crystal; symmetry; functional; result
Hf2Ni2Cu; Immm, no. 71; r2SCAN; "elastic stiffness constant C44 45.2 GPa; elastic stiffness constant C55 50.4 GPa; elastic stiffness constant C66 89.0 GPa"
Ce6Mg23P; Fm-3m; r2SCAN; "optical dielectric constant (real part, 633 nm) -8.1; imaginary part of the dielectric function at 633 nm 16"